Calculated properties

Task: estimate the r²SCAN result for a (11-20)-oriented CrNaSe2 surface (space group R3m) (9.3 Å thick layer).
Answer: EA 4.25 eV

Task: estimate the r2SCAN-L result for a neutral missing aluminum atom (site 1 of 5) in Al7Ba2Mg (space group P-4m2) (supercell size: 30 atoms, reference: pure elements) (remark: doubtful: it includes the strain energy of another functional's geometry).
Answer: E_form 2.07 eV

Task: estimate the GFN1-xTB (tight binding) result for a neutral missing copper atom (site 2 of 2) in AgCu2I4 (space group I-4) (35 atoms per supercell).
Answer: average DOS within approximately ±0.4 eV of the Fermi level 1.466 states/eV per atom

Task: estimate the GGA-PBEsol result for a (10-10)-oriented Br6CoCs2Sc surface (space group P-3m1) (19.7 Å thick layer).
Answer: maximum site-projected spin moment 1.856 Bohr magnetons

Task: estimate the r2SCAN+rVV10 result for a neutral missing tin atom (site 1 of 3) in PbS4Sn3 (space group Pm) (32 atoms per supercell).
Answer: mean radial displacement of the defect's first coordination shell (positive outward) 0.097 Å and largest displacement magnitude among host-lattice atoms 0.279 Å

Task: estimate the HSE result for a (110)-oriented PPdRu surface (space group F-43m) (5.9 Å thick layer).
Answer: calculated band gap E_g 0.00 eV

Q: What does r²SCAN give for a neutral missing boron atom in B3Pd7 (space group P6_3mc) (40-atom host supercell, Pd-rich regime)?
A: The E_form is -0.23 eV.

Task: estimate the r²SCAN result for oxygen at the fluorine position in F8SrY2 (space group P4/mmm) (1 of 24 replaced).
Answer: total spin magnetic moment of the cell 1 Bohr magnetons and maximum site-projected spin moment 0.897 Bohr magnetons

Task: estimate the r²SCAN result for Sc3NiAu2 (space group P-3m1).
Answer: mean atomic volume 18.3 A^3/atom

Q: What does r2SCAN+SOC give for a neutral Mo vacancy in VMo4Ge3 (space group C2/c) (32-atom cell)?
A: The average DOS within approximately ±0.4 eV of the Fermi level is 0.612 states/eV per atom.

Q: What does GW (G₀W₀@PBE) give for S2Se5TeZn8 (space group Pm)?
A: The E_onset (α = 10 μm⁻¹) is 3.651 eV, the optical reflectance for 589 nm light is 21.54 %, the n at 589 nm is 2.732, the k at 589 nm is 0.015, the n at 193 nm is 3.311 and the k at 193 nm is 2.365.

Task: estimate the r²SCAN result for a (100)-oriented AgPSe surface (space group Pnma) (6.1 Å thick layer).
Answer: average DOS within approximately ±0.2 eV of the Fermi level 0.166 states/eV per atom

Q: What does optB88-vdW give for a (110)-oriented MoNb4 surface (space group I4/m) (10.3 Å thick layer)?
A: The work function φ is 3.33 eV.

Task: estimate the r²SCAN result for tungsten at the silicon position in O4SiZn2-II (1 of 4 replaced) (remark: doubtful).
Answer: maximum site-projected spin moment 0.846 Bohr magnetons

Q: What does r²SCAN give for CdCl6CrRb (space group P312)?
A: The maximum site-projected spin moment is 2.827 Bohr magnetons.

Q: What does SevenNet-0 (machine-learned potential) give for As3Cd2PPb2 (space group C2)?
A: The bulk modulus B_0 is 44 GPa.

Q: What does PBEsol+DMFT give for a (100)-oriented Fe4Si2Tm surface (space group P4_2/mnm) (3.5 Å thick layer)?
A: The highest long-lived on-site d-electron moment in the paramagnetic (PM) phase is 2.249 Bohr magnetons and the largest instantaneous d-shell magnetic moment is 2.587 Bohr magnetons.

Task: estimate the LDA result for the (111) surface of Ca2Rh6B (space group Fm-3m) (14.0 Å film) (remark: doubtful: it includes the strain energy of another functional's geometry).
Answer: surface energy γ 1.83 J/m²

Q: What does GGA-PBEsol give for a (100)-oriented orthorhombic perovskite CaO3V surface (8.0 Å thick layer) (remark: doubtful)?
A: The surface energy γ is 1.21 J/m².

Q: What does r²SCAN give for In substituting for Sn in ZrSn2PtS8 (space group C2/m) (1 in 4)?
A: The cell length a is 12.50 Å, the unit cell dimension b is 7.456 Å, the c-axis length is 7.055 Å, the average nearest-neighbor distance at the 6-coordinate dopant site is 2.622 Å and the atomic volume change ΔΩ/Ω_0 is 0.286 %.

Q: What does r²SCAN give for a neutral carbon interstitial in AgCuZr (space group P-6m2) (supercell size: 36 atoms, reference: pure elements)?
A: The E_form is 1.11 eV.

Q: What does PET-OMat-S (machine-learned potential) give for BeNa2Se4Si (space group I-4)?
A: The formation enthalpy is -0.83 eV per atom.

Q: What does HSE give for a (11-20)-oriented KP3Zn4 surface (space group R-3m) (10.0 Å thick layer)?
A: The surface energy γ is 0.51 J/m².

Task: estimate the LDA result for the (110) surface of CaLaCuGa (space group F-43m) (5.1 Å film).
Answer: average DOS within approximately ±0.2 eV of the Fermi level 0.796 states/eV per atom